Relaxed structures from a DFT study of these cases:
- W on Ga's site with added H near the interface of amorphous HfO2 on amorphous InGaZnO4
- W on Ga's site near the interface of amorphous HfO2 on amorphous InGaZnO4

They can include metastable forms and reference structures, such as a clean host or a free molecule. Learned potentials proposed many of the starting structures, and made any amorphous part.

A periodic cell (Ga19HHf40In20O160WZn20, charge +2), relaxed in r2SCAN:
261
Lattice="11 0 0 0 11 0 0 0 26.3517" pbc="T T T"
O 7.93 1.077 0.061
O 6.077 8.408 0.117
In 1.737 9.299 0.284
O 4.424 5.725 0.442
O 5.194 0.122 0.513
Ga 0.831 4.346 0.728
O 3.469 8.266 0.684
O 10.324 5.576 0.838
Zn 5.238 2.076 1.045
In 9.588 2.134 0.954
O 0.21 7.94 1.132
O 7.62 9.806 1.526
Zn 6.971 7.493 1.612
O 7.177 5.428 1.675
In 1.87 1.045 1.93
In 4.865 9.581 1.855
In 9.687 9.567 1.88
O 0.744 10.282 1.867
O 0.713 2.839 1.987
O 1.827 5.371 1.988
Zn 7.271 0.619 2.08
O 3.636 2.174 2.212
Ga 8.99 5.513 2.222
In 3.643 6.602 2.218
O 8.782 7.468 2.294
O 6.618 2.433 2.401
Ga 0.665 6.785 2.507
O 9.28 0.811 2.637
O 9.214 3.663 2.661
O 5.36 7.752 2.798
O 3.2 10.445 2.839
Zn 2.947 3.788 2.934
Zn 6.205 4.248 2.944
O 2.008 7.835 3.135
O 5.838 10.87 3.422
O 4.498 4.915 3.488
O 10.445 5.936 3.628
Ga 1.617 9.618 3.594
Zn 4.217 0.942 3.712
In 0.097 3.86 3.808
Zn 8.123 2.486 3.875
O 10.327 9.293 3.942
O 1.214 0.626 4.087
O 7.641 6.024 4.532
In 9.1 7.623 4.514
In 10.169 0.387 4.588
O 1.987 4.035 4.61
In 5.773 7.235 4.782
Ga 6.809 10.411 4.887
O 6.731 3.37 5.009
O 3.667 6.862 5.003
O 7.28 8.688 5.003
O 8.118 0.766 5.173
O 10.187 2.635 5.196
O 3.72 1.746 5.383
O 2.025 9.428 5.46
In 3.65 4.85 5.576
Ga 7.238 4.88 5.918
Zn 5.419 2.216 5.98
In 1.99 0.659 6.075
Ga 2.985 8.038 6.192
O 5.953 0.134 6.384
O 5.647 5.707 6.395
O 9.936 7.524 6.451
O 10.948 10.786 6.482
Zn 0.368 8.836 6.719
O 4.73 8.548 6.769
Ga 10.639 3.052 6.936
Ga 7.744 1.046 7.038
O 0.096 4.77 7.361
O 8.299 4.986 7.429
Ga 9.798 6.091 7.536
O 1.805 7.436 7.458
Ga 4.818 10.217 7.511
O 0.997 1.941 7.609
O 6.47 2.357 7.616
O 3.299 4.455 7.599
O 3.069 10.772 7.697
O 9.162 2.234 7.775
Zn 5.631 7.107 7.777
O 8.435 10.573 7.872
Zn 1.749 5.59 8.066
In 10.332 0.394 8.415
O 0.557 9.532 8.825
In 7.774 3.525 8.924
O 7.128 7.6 8.871
Zn 2.06 2.302 9.128
Zn 5.447 1.6 9.177
Ga 2.311 10.042 9.242
O 5.49 10.643 9.19
Ga 4.206 4.604 9.266
O 4.484 6.526 9.251
O 10.222 6.584 9.311
In 7.676 9.47 9.51
O 3.938 2.711 9.643
O 6.062 4.6 9.961
Ga 10.96 8.182 9.956
O 3.579 8.937 9.99
O 2.404 5.388 10.09
O 2.222 0.505 10.312
O 6.939 2.08 10.281
O 10.02 0.931 10.367
Ga 3.148 7.138 10.499
In 6.277 6.676 10.582
O 8.871 4.026 10.668
Ga 9.551 5.734 10.836
O 9.533 8.887 10.849
O 1.314 2.797 10.874
Ga 4.878 9.956 10.896
O 1.413 7.873 11.042
In 8.105 0.545 11.205
Zn 0.63 0.922 11.435
O 6.105 8.708 11.49
In 3.43 1.856 11.631
Ga 1.652 4.423 11.601
Zn 6.73 3.417 11.657
O 8.111 6.499 11.691
H 10.592 9.666 11.795
O 10.964 5.231 11.905
O 4.462 6.679 11.96
O 4.814 0.318 12.129
O 3.409 3.917 12.189
In 9.686 3.224 12.482
O 0.286 9.968 12.462
In 8.564 8.391 12.709
O 7.838 2.061 12.792
O 3.047 9.211 12.761
Ga 4.419 5.153 12.986
O 10.702 1.565 13.076
W 1.456 8.406 13.084
O 8.287 10.462 13.102
O 6.194 4.493 13.157
Zn 5.37 8.101 13.239
O 2.424 1.161 13.311
O 2.018 6.669 13.27
O 10.566 7.581 13.31
O 1.067 3.93 13.67
Zn 7.631 5.842 13.804
O 9.275 4.709 13.926
Zn 10.067 10.889 13.903
O 7.119 7.666 14.004
Zn 3.603 10.72 13.954
Hf 0.239 5.761 14.101
Hf 7.159 0.951 14.477
Hf 1.201 2.123 14.538
O 5.272 1.989 14.735
O 4.376 5.249 14.825
O 1.419 8.85 14.817
O 4.51 8.287 14.979
Hf 5.893 3.847 15.321
O 8.601 0.038 15.521
O 0.417 0.258 15.468
O 7.677 2.664 15.53
O 10.404 2.615 15.585
O 5.877 10.716 15.574
O 1.723 5.918 15.703
O 7.264 5.272 15.859
O 10.193 5.983 15.855
Hf 3.61 6.795 15.914
O 3.163 10.795 15.881
O 2.491 2.527 16.03
Hf 9.177 4.194 16.051
Hf 4.421 1.273 16.534
Hf 5.867 8.927 16.544
Hf 9.809 1.016 16.657
Hf 1.343 9.823 16.738
O 7.611 8.143 16.934
O 4.972 3.438 16.984
O 5.163 6.956 17.172
O 2.509 7.992 17.235
O 10.836 8.272 17.162
Hf 0.591 6.385 17.335
O 0.122 4.207 17.419
Hf 1.996 3.4 17.768
O 8.625 4.66 17.89
Hf 7.117 6.071 17.867
O 10.631 10.648 17.887
O 5.796 1.167 18.033
Hf 9.126 8.813 18.186
O 9.349 2.022 18.312
O 3.458 2.085 18.413
O 2.239 5.326 18.446
O 5.207 9.478 18.371
O 2.365 10.386 18.357
O 8.102 10.528 18.569
O 1.005 2.179 18.959
O 6.075 4.924 19.005
Hf 5.329 3.052 19.086
Hf 3.444 8.554 19.064
Hf 10.117 3.777 19.23
O 10.723 6.058 19.25
O 8.28 7.174 19.15
Hf 9.746 0.471 19.731
O 1.514 7.992 19.723
Hf 6.413 0.193 19.798
Hf 2.612 0.81 19.825
O 9.943 9.11 20.033
O 6.94 2.351 20.136
O 3.869 6.933 20.212
Hf 1.593 6.001 20.336
O 8.753 4.683 20.419
O 4.652 1.202 20.452
O 3.234 9.879 20.631
O 0.618 0.173 20.677
O 4.365 3.816 20.745
O 0.61 4.179 20.727
O 9.796 2.269 20.783
Hf 9.333 6.555 20.878
O 8.173 0.173 20.999
Hf 0.668 9.164 21.189
O 6.036 9.828 21.418
O 2.38 2.033 21.486
Hf 7.662 3.501 21.672
Hf 4.56 5.652 21.724
O 0.17 7.045 21.744
O 8.034 7.772 21.839
Hf 0.489 2.409 21.887
O 6.533 5.212 22.07
O 2.473 5.841 22.132
Hf 4.235 2.333 22.349
Hf 4.219 9.335 22.395
Hf 7.965 9.71 22.405
O 2.142 8.694 22.61
O 10.117 9.52 22.635
O 8.939 5.514 22.78
O 4.108 0.264 22.915
O 6.256 2.458 22.871
O 5.04 7.401 22.912
O 8.806 2.851 23.24
O 4.163 4.261 23.237
O 0.602 0.869 23.464
Hf 7.26 6.677 23.471
Hf 1.53 6.977 23.508
O 0.479 3.47 23.561
O 8.531 0.077 24.027
O 7.199 8.732 24.074
O 3.304 2.136 24.354
Hf 9.689 4.428 24.361
Hf 10.429 10.454 24.434
O 6.145 0.343 24.608
Hf 7.395 1.986 24.561
O 0.083 6.042 24.602
O 4.021 9.3 24.558
O 2.97 6.371 24.736
O 5.876 5.87 24.808
O 0.626 8.65 24.916
Hf 4.154 0.296 24.979
Hf 1.218 2.068 25.018
Hf 3.973 4.352 25.223
O 8.499 6.364 25.152
Hf 4.608 7.436 25.353
O 8.18 3.66 25.536
O 5.537 3.114 25.784
Hf 7.287 10.026 25.788
O 10.712 3.311 25.923
Hf 10.134 7.281 25.873
O 9.294 9.251 25.906
O 10.837 0.787 25.96
O 2.235 3.715 26.035
O 2.393 0.384 26.152
Zn 6.785 4.831 26.233

A periodic cell (Ga19HHf40In20O160WZn20, charge +1, net moment 1 μB), relaxed in r2SCAN:
261
Lattice="11 0 0 0 11 0 0 0 26.3517" pbc="T T T"
O 7.818 1.052 0.062
O 6.007 8.387 0.102
In 1.694 9.306 0.234
O 5.143 0.08 0.449
O 4.346 5.713 0.434
Ga 0.815 4.337 0.73
O 3.409 8.269 0.674
In 9.483 2.166 0.913
O 10.303 5.571 0.87
Zn 5.215 2.019 1.012
O 0.199 7.941 1.109
O 7.568 9.777 1.53
Zn 6.958 7.532 1.613
O 7.148 5.444 1.702
In 4.819 9.573 1.83
O 0.729 10.283 1.838
In 1.85 1.041 1.917
In 9.664 9.591 1.856
O 0.711 2.844 1.991
O 1.808 5.37 1.977
Zn 7.252 0.599 2.09
O 3.626 2.155 2.185
In 3.62 6.599 2.227
Ga 8.958 5.513 2.261
O 8.783 7.475 2.268
O 6.598 2.423 2.373
Ga 0.639 6.78 2.481
O 9.265 0.796 2.592
O 9.184 3.654 2.681
O 5.338 7.756 2.794
O 3.184 10.446 2.839
Zn 2.917 3.771 2.895
Zn 6.175 4.223 2.916
O 1.976 7.827 3.135
O 5.82 10.868 3.4
O 4.479 4.879 3.452
O 10.435 5.937 3.629
Ga 1.599 9.612 3.584
Zn 4.213 0.952 3.711
In 0.088 3.859 3.808
Zn 8.081 2.484 3.885
O 10.331 9.306 3.92
O 1.218 0.609 4.078
O 7.673 6.019 4.504
In 9.118 7.632 4.505
In 10.176 0.398 4.577
O 1.985 4.016 4.587
In 5.781 7.244 4.777
Ga 6.824 10.418 4.847
O 6.713 3.349 5.045
O 3.667 6.818 4.952
O 7.301 8.695 4.963
O 8.133 0.769 5.154
O 10.222 2.606 5.195
O 3.731 1.76 5.38
In 3.681 4.803 5.533
O 2.035 9.401 5.456
Ga 7.269 4.876 5.896
In 2.013 0.651 6.069
Zn 5.397 2.198 6.107
Ga 3.002 7.99 6.154
O 5.975 0.126 6.339
O 5.685 5.718 6.358
O 9.97 7.52 6.434
O 10.979 10.793 6.474
O 4.768 8.501 6.689
Zn 0.399 8.832 6.704
Ga 10.675 3.016 6.937
Ga 7.76 1.029 7.045
O 0.151 4.742 7.284
O 8.347 4.977 7.401
O 1.856 7.387 7.447
O 3.369 4.383 7.546
Ga 9.866 6.065 7.498
Ga 4.88 10.163 7.457
O 1.032 1.917 7.651
O 6.487 2.28 7.703
O 3.146 10.775 7.665
O 9.195 2.209 7.764
Zn 5.679 7.085 7.773
O 8.488 10.552 7.848
Zn 1.814 5.516 8.017
In 10.366 0.387 8.425
O 0.627 9.513 8.787
In 7.812 3.529 8.928
O 7.125 7.572 8.925
O 5.63 10.444 9.103
Zn 2.15 2.231 9.15
Ga 4.3 4.519 9.225
O 4.53 6.427 9.171
Ga 2.385 10.013 9.18
O 10.367 6.549 9.255
Zn 5.537 1.411 9.453
In 7.703 9.456 9.479
O 4.012 2.665 9.617
Ga 0.036 8.175 9.927
O 3.628 8.857 9.88
O 6.147 4.597 10.002
O 2.429 5.299 10.028
O 2.251 0.414 10.32
O 7.098 2.125 10.326
O 10.08 0.965 10.39
Ga 3.189 7.053 10.361
O 9.151 3.962 10.533
In 6.322 6.686 10.671
O 9.556 8.844 10.699
Ga 9.714 5.682 10.772
Ga 4.894 9.85 10.889
O 1.46 2.685 10.977
O 1.475 7.788 11.053
In 8.157 0.5 11.207
Zn 0.658 0.747 11.428
O 5.081 0.562 11.487
Ga 1.776 4.369 11.598
O 8.262 6.42 11.639
O 6.19 8.744 11.635
In 3.464 1.81 11.666
Zn 6.681 3.377 11.711
O 4.422 6.726 11.816
O 0.114 5.248 11.916
O 3.574 3.932 12.176
In 9.797 3.14 12.375
In 8.919 8.382 12.606
O 3.44 9.218 12.616
H 3.975 8.395 12.664
O 0.69 10.022 12.674
O 7.956 2.067 12.832
Ga 4.386 5.336 12.979
W 1.511 8.425 12.98
O 6.202 4.599 13.124
O 8.577 10.473 13.053
O 10.902 1.577 13.153
O 10.777 7.558 13.412
O 2.844 0.996 13.515
O 2.248 6.725 13.538
O 1.33 3.928 13.594
Zn 7.86 5.783 13.655
Zn 6.208 8.793 13.67
O 9.462 4.563 13.934
Zn 10.351 10.819 13.934
O 7.669 7.625 14.011
Hf 0.384 5.675 14.126
Zn 3.509 10.317 14.354
Hf 7.587 0.885 14.535
Hf 1.475 2.116 14.452
O 4.359 5.494 14.836
O 4.673 8.383 14.872
O 5.784 2.085 14.995
O 1.931 8.867 14.96
O 6.455 10.305 15.019
Hf 5.807 4.12 15.249
O 9.117 10.931 15.498
O 0.771 0.316 15.592
Hf 3.223 7.143 15.649
O 8.475 2.374 15.714
O 7.353 5.22 15.753
O 10.233 5.996 15.811
O 2.818 2.655 15.892
O 0.097 2.846 15.86
O 1.696 5.674 15.866
Hf 9.271 4.225 16.119
O 4.085 10.749 16.162
Hf 4.519 1.625 16.6
Hf 5.6 9.213 16.622
Hf 10.079 1.229 16.66
Hf 1.022 9.655 16.82
O 7.25 8.097 17.031
O 5.201 3.76 17.055
O 10.539 8.215 17.13
O 4.519 7.541 17.281
O 2.079 7.844 17.283
Hf 0.479 6.407 17.43
Hf 1.753 3.422 17.492
O 10.855 4.335 17.634
O 8.395 4.64 17.913
Hf 7.006 6.093 17.904
O 10.422 10.6 17.884
O 5.8 1.355 18.069
Hf 8.87 8.825 18.16
O 2.245 10.317 18.214
O 9.269 1.993 18.345
O 3.398 2.361 18.363
O 0.946 1.961 18.526
O 2.05 5.213 18.576
O 5.126 9.737 18.62
O 7.875 10.5 18.586
Hf 3.387 8.531 18.99
Hf 5.236 3.256 19.151
O 5.816 5.255 19.172
O 8.127 7.167 19.161
Hf 9.817 3.773 19.329
O 10.531 6.124 19.328
Hf 9.55 0.435 19.703
Hf 2.488 0.864 19.662
Hf 6.198 0.165 19.79
O 1.52 7.863 19.773
O 9.838 9.035 19.983
O 6.823 2.577 20.183
O 4.516 1.281 20.39
Hf 1.314 5.834 20.382
O 8.566 4.77 20.491
O 4.137 7.494 20.538
O 0.461 0.209 20.594
O 2.95 9.967 20.57
O 0.397 4.047 20.708
O 9.643 2.218 20.811
O 4.216 3.914 20.781
Hf 9.187 6.654 20.926
O 7.991 0.188 20.979
Hf 0.636 9.173 21.103
O 2.228 2.052 21.337
O 5.901 9.863 21.48
Hf 4.501 5.774 21.692
Hf 7.491 3.585 21.776
O 0.038 7.035 21.786
Hf 0.344 2.254 21.895
O 7.867 7.82 21.865
O 2.417 5.943 22.045
O 6.412 5.279 22.144
Hf 4.078 2.36 22.306
Hf 4.069 9.27 22.264
Hf 7.828 9.77 22.428
O 1.992 8.715 22.596
O 10.014 9.569 22.573
O 3.957 0.24 22.832
O 8.825 5.546 22.843
O 6.087 2.479 22.892
O 4.962 7.404 23.075
O 4.047 4.314 23.225
O 8.637 2.877 23.311
O 0.56 0.813 23.448
O 0.343 3.404 23.533
Hf 7.169 6.713 23.542
Hf 1.426 7.001 23.504
O 8.451 0.079 24.038
O 7.167 8.735 24.118
O 3.202 2.128 24.277
Hf 9.612 4.406 24.39
Hf 10.337 10.424 24.405
O 6.061 0.308 24.543
O 3.881 9.285 24.511
Hf 7.223 2.013 24.613
O 10.989 6.029 24.601
O 2.863 6.371 24.731
O 5.808 5.823 24.841
Hf 4.066 0.262 24.876
O 0.541 8.624 24.892
Hf 1.148 2.057 25.011
Hf 3.94 4.348 25.202
O 8.405 6.336 25.241
Hf 4.514 7.433 25.326
O 5.498 3.047 25.723
O 8.163 3.614 25.662
Hf 7.202 10.026 25.794
O 10.738 0.794 25.919
O 10.685 3.323 25.932
Hf 10.069 7.265 25.903
O 9.237 9.243 25.917
O 2.198 3.688 26.012
O 2.328 0.399 26.108
Zn 6.803 4.895 26.246

A periodic cell (Ga19HHf40In20O160WZn20, charge +3, net moment 1 μB), relaxed in r2SCAN:
261
Lattice="11 0 0 0 11 0 0 0 26.3517" pbc="T T T"
O 7.932 1.062 0.048
O 6.063 8.408 0.119
In 1.729 9.291 0.27
O 4.45 5.693 0.429
O 5.191 0.133 0.502
Ga 0.814 4.353 0.7
O 3.45 8.242 0.682
O 10.284 5.561 0.798
In 9.588 2.123 0.933
Zn 5.223 2.082 1.047
O 0.195 7.914 1.174
O 7.623 9.794 1.523
Zn 6.953 7.516 1.624
O 7.147 5.442 1.719
In 4.833 9.598 1.832
In 1.867 1.038 1.913
In 9.684 9.545 1.904
O 0.754 10.258 1.869
Zn 7.267 0.629 2.038
O 0.704 2.834 1.952
O 1.792 5.385 1.963
O 3.622 2.183 2.206
Ga 8.982 5.516 2.172
In 3.648 6.568 2.174
O 6.622 2.452 2.375
O 8.73 7.453 2.383
O 9.283 0.798 2.617
O 9.194 3.666 2.623
Ga 0.677 6.799 2.573
O 5.315 7.78 2.797
O 3.201 10.461 2.848
Zn 2.889 3.797 2.893
Zn 6.151 4.239 2.972
O 2.055 7.786 3.245
O 5.816 10.921 3.376
O 4.433 4.904 3.473
O 10.407 5.937 3.637
Ga 1.627 9.616 3.587
Zn 4.206 0.995 3.726
In 0.051 3.854 3.752
Zn 8.107 2.518 3.856
O 10.37 9.275 3.96
O 1.23 0.651 4.069
In 10.188 0.413 4.549
O 1.914 4.035 4.578
In 9.086 7.613 4.565
In 5.772 7.401 4.769
Ga 6.824 10.502 4.817
O 7.441 6.128 4.866
O 6.724 3.381 4.99
O 7.328 8.798 4.966
O 8.146 0.81 5.163
O 10.19 2.678 5.19
O 3.842 6.699 5.27
O 3.716 1.877 5.407
O 2.112 9.466 5.439
In 3.596 4.634 5.599
Zn 5.456 2.228 6.045
In 2.007 0.69 6.056
Ga 7.147 4.791 6.09
Ga 3.02 8.045 6.155
O 5.916 0.188 6.3
O 10.981 10.791 6.425
O 9.938 7.55 6.5
O 4.786 8.565 6.73
Zn 0.374 8.856 6.691
Ga 10.697 3.179 6.892
Ga 7.767 1.095 7.013
O 5.501 5.057 6.965
O 8.396 4.896 7.44
Ga 4.798 10.272 7.436
O 1.044 2.006 7.549
O 0.087 4.864 7.542
O 1.885 7.652 7.531
Ga 9.729 6.168 7.65
Zn 5.536 6.999 7.643
O 9.264 2.231 7.695
O 6.534 2.34 7.678
O 3.055 4.434 7.678
O 3.05 10.784 7.778
O 8.428 10.664 7.937
Zn 1.727 5.821 8.162
In 10.394 0.469 8.307
O 7.208 7.305 8.559
Zn 2.344 2.832 8.68
Ga 4.763 4.447 8.729
O 0.458 9.587 8.793
In 8.013 3.429 8.956
In 7.425 9.268 9.059
Ga 2.27 9.794 9.149
O 5.639 10.439 9.05
O 4.605 6.305 9.223
Zn 5.611 1.423 9.429
O 4.166 2.776 9.433
O 10.123 6.793 9.438
O 6.353 4.491 9.921
Ga 10.549 8.546 10.013
O 3.56 8.807 10.004
O 2.049 5.895 10.16
O 10.133 1.022 10.254
O 7.288 1.918 10.251
In 6.473 6.556 10.463
Ga 3.433 7.032 10.48
O 8.979 9.364 10.511
O 2.173 0.043 10.641
O 1.618 2.837 10.606
O 8.995 4.002 10.778
Ga 9.662 5.716 10.911
O 6.368 8.697 10.975
Ga 4.902 9.897 11.021
In 8.446 0.6 11.321
O 4.998 0.733 11.259
Zn 0.694 1.192 11.277
O 0.93 8.448 11.266
Ga 1.713 4.54 11.37
H 2.42 10.485 11.398
In 3.478 2.033 11.558
Zn 6.979 3.368 11.634
O 8.241 6.591 11.693
O 4.649 6.679 11.919
O 0.051 5.116 11.975
O 3.361 4.076 12.156
In 8.125 8.652 12.463
O 4.067 9.472 12.647
In 9.845 3.232 12.681
O 7.418 10.607 12.837
O 8.029 2.12 12.873
Ga 4.573 5.149 12.944
O 10.141 9.457 12.88
O 10.786 1.385 12.979
O 6.294 4.441 13.124
W 0.679 8.276 13.095
O 1.788 6.782 13.245
O 2.556 1.126 13.252
Zn 5.192 8.12 13.37
O 10.338 7.193 13.648
O 0.977 3.674 13.739
Zn 7.769 5.947 13.826
O 6.977 7.686 13.889
O 9.305 4.704 14.028
Zn 10.063 10.906 14.027
Zn 3.322 10.419 14.088
Hf 0.432 5.524 14.251
Hf 7.051 0.928 14.403
O 1.5 9.217 14.396
Hf 1.292 1.904 14.594
O 5.265 2.018 14.684
O 4.486 5.316 14.78
O 4.46 8.259 15.226
Hf 5.972 3.852 15.302
O 8.591 10.979 15.3
O 0.375 0.232 15.54
O 10.379 2.512 15.582
O 7.679 2.622 15.594
O 5.86 10.76 15.693
O 1.842 5.776 15.778
O 7.311 5.291 15.875
O 10.306 5.882 15.945
O 2.522 2.548 16.017
O 3.08 10.856 15.953
Hf 9.199 4.132 16.096
Hf 3.712 6.67 16.098
Hf 4.453 1.299 16.517
Hf 9.667 0.964 16.65
Hf 5.865 8.96 16.643
Hf 1.334 9.803 16.775
O 7.614 8.129 16.923
O 4.993 3.462 16.956
O 10.855 8.248 17.1
O 2.474 7.956 17.213
Hf 0.639 6.365 17.392
O 5.196 6.971 17.386
O 0.151 4.13 17.457
Hf 2.013 3.375 17.778
O 8.644 4.626 17.924
Hf 7.155 6.051 17.902
O 10.606 10.625 17.854
O 5.823 1.197 18.029
Hf 9.15 8.794 18.16
O 9.362 2.003 18.309
O 3.479 2.047 18.387
O 2.301 10.328 18.394
O 2.288 5.3 18.468
O 5.207 9.532 18.463
O 8.124 10.532 18.457
O 1.047 2.134 18.988
O 6.113 4.897 19.036
Hf 5.346 3.045 19.085
Hf 3.432 8.518 19.093
O 10.743 6.027 19.249
O 8.314 7.167 19.152
Hf 10.126 3.745 19.252
Hf 9.761 0.441 19.72
O 1.513 7.948 19.709
Hf 6.386 0.165 19.772
Hf 2.613 0.801 19.823
O 9.966 9.113 19.997
O 6.942 2.333 20.142
O 3.861 6.915 20.242
O 4.657 1.176 20.444
O 8.775 4.667 20.445
Hf 1.608 5.961 20.367
O 3.217 9.848 20.638
O 0.619 0.154 20.685
O 4.365 3.799 20.743
O 0.628 4.148 20.728
O 9.798 2.233 20.787
O 8.164 0.111 20.933
Hf 9.343 6.541 20.898
Hf 0.678 9.148 21.189
O 6.026 9.815 21.431
O 2.388 2.004 21.486
Hf 7.652 3.484 21.67
Hf 4.573 5.629 21.739
O 0.184 7.024 21.741
O 8.036 7.767 21.831
Hf 0.494 2.369 21.888
O 6.544 5.201 22.076
O 2.479 5.811 22.157
Hf 4.237 2.314 22.347
Hf 4.217 9.322 22.404
Hf 7.95 9.703 22.399
O 2.14 8.674 22.613
O 10.122 9.505 22.617
O 8.955 5.53 22.792
O 4.102 0.252 22.913
O 6.249 2.439 22.865
O 5.03 7.386 22.931
O 4.175 4.242 23.236
O 8.784 2.855 23.251
O 0.609 0.847 23.458
Hf 7.274 6.672 23.478
Hf 1.538 6.958 23.52
O 0.471 3.446 23.55
O 8.532 0.062 24.009
O 7.195 8.72 24.072
O 3.304 2.129 24.352
Hf 9.682 4.421 24.368
Hf 10.421 10.44 24.423
O 6.148 0.327 24.599
Hf 7.369 1.996 24.573
O 0.095 6.021 24.608
O 4.018 9.291 24.561
O 2.977 6.35 24.748
O 5.894 5.861 24.807
O 0.628 8.629 24.917
Hf 4.155 0.289 24.975
Hf 1.216 2.057 25.011
Hf 3.97 4.33 25.216
O 8.507 6.376 25.154
Hf 4.618 7.424 25.332
O 8.17 3.667 25.553
O 5.544 3.09 25.764
Hf 7.293 10.014 25.779
O 10.838 0.772 25.95
O 10.709 3.298 25.905
Hf 10.148 7.275 25.869
O 9.299 9.238 25.904
O 2.229 3.71 26.026
O 2.393 0.369 26.147
Zn 6.763 4.825 26.266
